## Li3CrF6 [Pna21]
r2SCAN+U results
heat of formation: -3.15 eV/atom

## LiPbCrO4 [Imma]
hybrid DFT (HSE06) results
computed Eg^dir: 2.37 eV
computed electronic band gap Eg with SOC included: 2.34 eV

## Hf2AlB6 [P6/mmm]
DFT (r2SCAN) results
average Bader volume of Hf: 11.3 Å³
average Bader volume of Al: 4.4 Å³
average Bader volume of B: 9.6 Å³

## Ti2NiRu [P4/mmm]
DFT (r2SCAN) results
intraband plasma frequency: 3.22 eV
Fermi velocity vF (rms): 3.26 ×10⁵ m/s
ρ0λ product: 18.5 ×10⁻¹⁶ Ω m²
lowest Drude plasma frequency: 2.91 eV
plasma frequency along the direction where it is highest: 3.77 eV
figure of merit ρλ along the optimal transport axis: 13.7 ×10⁻¹⁶ Ω m²

## YCoAg [Cmcm]
DFT (r2SCAN) results
electric field gradient Vzz at Ag: -2.13 ×10²¹ V/m²
quadrupole asymmetry parameter for silver: 0.60

## AlGeO3 [P-31m]
GW (G₀W₀@r2SCAN) results
computed energy gap: 6.24 eV

## LaTiNbO6 [P-31c]
r2SCAN shifted to the HSE06 gap results
direct absorption onset at α = 1 μm⁻¹: 5.20 eV
computed onset energy in excess of the band gap Eg: 0.15 eV
direct absorption onset at α = 10 μm⁻¹: 5.36 eV
direct absorption coefficient at 589 nm: 0.00 per μm
η_max of an ideal 0.5 μm thick solar cell (direct transitions only): 0.0 %

## Ca2Pd4GaSi3 [P-4m2]
DFT (r2SCAN) results
R(450 nm): 61 %
R(550 nm): 71 %
R(633 nm): 67 %
R(650 nm): 67 %